Q: What does r²SCAN ΔSCF on r²SCAN+rVV10 geometries give for a surface Rh atom (bonded to 9 Rh, and to Cl and Hf of the adsorbate; 0.1 Å above the adsorbate-free surface's top heavy atom; one of 2 alike) beside the adsorbed product of the step HfCl4 → HfCl3* + Cl* on bare Rh(111) (coverage 1.01 per nm²) (remark: its lab check passed, but had no case like this; the product may have lower forms)?
A: The rhodium 3d5/2 electron binding energy below the Fermi level after calibration against a single experimental peak is 306.92 eV, the XPS chemical shift of Rh 3d5/2 from the substrate component is -0.30 eV, the initial-state contribution to the Rh 3d5/2 core-level shift relative to the substrate peak is -0.38 eV and the final-state contribution to the Rh 3d5/2 core-level shift relative to the substrate peak is 0.08 eV.